Formula; Symmetry; Functional; Heat of formation [eV per atom]
HgSnCO; R3m, rhombohedral; r2SCAN; 0.05